* MoTaN (space group No. 129), Na replacing Mo (Na_Mo), 1/8 substitution: r²SCAN+SOC substitution energy 3.9 eV
* Ca5AuSi2 (space group Fmmm), Hf substituting for Ca (site 2 of 3), 1 in 20: DFT (PBEsol) substitution energy 0.8 eV
* TiNbCo4Al2 (space group P-4m2), Ta substituting for Nb, 1 in 4: DFT (r2SCAN) substitution energy -0.1 eV
* CdMg₃Se₄ (space group No. 215), Zn replacing Cd (Zn_Cd), 1/8 substitution: TM (remark: doubtful: it includes the strain energy of another functional's geometry) substitution energy -0.1 eV
* MoP (space group No. 156), Zr replacing Mo (Zr_Mo), 1/18 substitution: r²SCAN+SOC (remark: doubtful: it includes the strain energy of another functional's geometry) substitution energy -0.8 eV
* NaO₄I (space group No. 15), Ca replacing Na (Ca_Na), 1/4 substitution: DFT (PBEsol) substitution energy -3.3 eV
* ZrSiO4 (space group I41/amd), Se substituting for O, 1 in 32: DFT (PBEsol) (remark: doubtful: the cell isn't fully relaxed) substitution energy 6.7 eV
* GaMo₂C MAX phase (space group No. 194), Co replacing Mo (Co_Mo), 1/16 substitution: DFT (PBEsol) substitution energy 0.6 eV
* VIr6Rh (space group P4/mmm), W substituting for V, 1 in 4: MS0 (remark: doubtful: it includes the strain energy of another functional's geometry) substitution energy 0.8 eV
* Ge₃Si₂ (space group No. 119), Sn replacing Si (Sn_Si) (site 1 of 2), 1/20 substitution: DFT (PBEsol) substitution energy 0.2 eV
* Al₅As₃Sb₂ (space group No. 8), Te replacing As (Te_As) (site 1 of 2), 1/15 substitution: DFT (PBEsol) (remark: doubtful) substitution energy 0.8 eV
* MoW₄Ge₅Si₅ (space group No. 1), As replacing Ge (As_Ge) (next to 2 Ge, 3 Si and 5 W), 1/10 substitution: PET-MAD-S 1.6 (machine-learned potential) substitution energy 0.2 eV
* V₂Mg₃O₈ (space group No. 166), Nb replacing vanadium (Nb_V), 1/4 substitution: DFT (r2SCAN) substitution energy -0.7 eV
* Nb₄SiC₂ (space group No. 63), In replacing Si (In_Si), 1/6 substitution: MACE-MPA-0 (machine-learned potential) substitution energy 1.8 eV
* InNiY (space group No. 157), Hf replacing Y (Hf_Y), 1/9 substitution: DFT (LDA) (remark: doubtful: it includes the strain energy of another functional's geometry) substitution energy 0.4 eV
* CoFe₆Ge (space group No. 123), Al replacing Co (Al_Co), 1/4 substitution: DFT (PBEsol) substitution energy -0.9 eV
* Ag3CuAl3 (space group I4mm), Pb substituting for Ag (next to 4 Ag, 5 Al and 4 Cu), 1 in 15: MS-PBEl (remark: doubtful: it includes the strain energy of another functional's geometry) substitution energy 1.9 eV
* MgRb₃H₅ (space group No. 140), Au replacing Mg (Au_Mg), 1/4 substitution: SevenNet-l3i5+D3(BJ) (machine-learned potential) substitution energy 0.7 eV
* Ge₆Si₃C (space group No. 8), Bi replacing Ge (Bi_Ge) (site 3 of 6), 1/18 substitution: r²SCAN+SOC (remark: doubtful: it includes the strain energy of another functional's geometry) substitution energy 2.1 eV
* CrTi (space group No. 194), vanadium replacing Cr, 1/18 substitution: r²SCAN+rVV10 substitution energy 0.0 eV
* Cd₃MgTe₄ (space group No. 25), Hg replacing Cd (Hg_Cd) (site 1 of 2), 1/12 substitution: hybrid DFT (HSE06) substitution energy 0.6 eV
* Ta₃Ti₃Si₄ (space group No. 5), Ga replacing Si (Ga_Si) (site 3 of 3), 1/12 substitution: DFT (r2SCAN) substitution energy 0.7 eV
* HfNbCr4 (space group F-43m), Mn substituting for Cr, 1 in 16: DFT (r2SCAN) substitution energy -0.1 eV
* ZnK₂Ge₂O₆ (space group No. 20), Al replacing Zn (Al_Zn), 1/4 substitution: MACE-MPA-0 (machine-learned potential) substitution energy -3.7 eV
* FeSi-type AlPt, Cr replacing Pt (Cr_Pt), 1/32 substitution: DFT (r2SCAN) (remark: doubtful) substitution energy 1.9 eV
* HgCuF₅ (space group No. 12), Cd replacing Cu (Cd_Cu), 1/4 substitution: optPBE-vdW (remark: doubtful: it includes the strain energy of another functional's geometry) substitution energy -0.7 eV
* Ni3InSn2 (space group P6/mmm), Mg substituting for In, 1 in 6: MACE-MPA-0 (machine-learned potential) substitution energy -0.1 eV
* AlCr₂VB₄ (space group No. 47), Zr replacing vanadium (Zr_V), 1/4 substitution: PET-OMAD-S (machine-learned potential) substitution energy 0.6 eV
* Ta3W4Cr (space group P4/mmm), Mo substituting for W (14-fold site), 1 in 16: SevenNet-0 (machine-learned potential) substitution energy 0.0 eV
* SnLa₃O₃ (space group No. 2), Se replacing O (Se_O) (site 3 of 3), 1/12 substitution: DFT (PBEsol) substitution energy 3.2 eV
* W₄ZrO₁₂ (space group No. 139), Mo replacing W (Mo_W), 1/8 substitution: DFT (PBEsol) substitution energy 0.2 eV
* TiTe (space group No. 62), P replacing Te (P_Te), 1/16 substitution: hybrid DFT (HSE06) (remark: doubtful: it includes the strain energy of another functional's geometry) substitution energy -0.4 eV